DFT results

formula  space group  case  method  result
ScAu  -  (110) surface slab, around 14 angstroms thick, outermost scandium swapped out for titanium  hybrid DFT (HSE06)  calculated band gap 0.00 eV
La2AgCu3As4  P-4m2, #115  neutral vacant Cu site (4-fold site), 30 atoms per supercell  DFT (r2SCAN)  mean outward shift of the defect site's first shell of neighbours 0.090 Å; largest shift of a host atom 0.100 Å
Mg6AuZn  I4/mmm, #139  (100) facet, d_slab = 9.1 Å  hybrid DFT (HSE06)  density of states within about 0.2 eV of the Fermi level 0.260 states/eV per atom
Hf2GeAs3  P-4m2, #115  neutral vacant Ge site, 24 atoms per supercell  OFR2  density of states within about 0.4 eV of the Fermi level 0.314 states/eV per atom
Ti3IrCo2  P4/mmm  neutral Ti vacancy (13-fold site), 24-atom cell  DFT (PBEsol)  mean outward shift of the defect site's first shell of neighbours -0.021 Å; largest shift of a host atom 0.112 Å
hcp Fe  P63/mmc, #194  Sn on a lattice site, on 1 of 36 sublattice sites  DFT (r2SCAN)  density of states within about 0.4 eV of the Fermi level 0.936 states/eV per atom; spin polarisation near the Fermi level -69.07 %; net spin moment of the cell 97.46 μB; largest spin moment on one atom 2.966 μB
ilmenite-type ZnTiO3  R-3  (10-11) surface, 12.5 Å film  hybrid DFT (HSE06)  electron affinity 3.07 eV
VW3CN3  P3m1  (11-20) surface, 7.1 Å film  DFT (PBEsol)  density of states within about 0.2 eV of the Fermi level 0.450 states/eV per atom